DFT results

[r2SCAN] GaIr₂Mg₃Y₃ (space group P6̄2m): real part of the relative permittivity at 633 nm = -4.7, ε2 at 633 nm = 24